Within ωB97X-D3(BJ), gaseous IrCp(CO)(PH3)⁻ (doublet, anion of: carbonyl(cyclopentadienyl)(phosphine)iridium) (remark: the ion is at best metastable) is found to have a zero-point vibrational energy (ZPVE) of 3.199 eV.

The band of the O-H stretch of weakly hydrogen-bonded OH bonded to Si (2 modes per cell) at the reacting site before the step O-H* + SiMe2(NMe2)2 → O-SiMe(NMe2)2* + CH4 on hydroxylated (101) face of α-cristobalite SiO2 with 4.9 OH nm⁻² present as single silanols (simulation cell of 1.6 nm²) was studied in r²SCAN+rVV10 (remark: such values missed their lab check in r2SCAN+rVV10), where its harmonic freq. (intensity-weighted avg.) equals 3697 1/cm and its ω_harm (D in place of H) equals 2693 1/cm.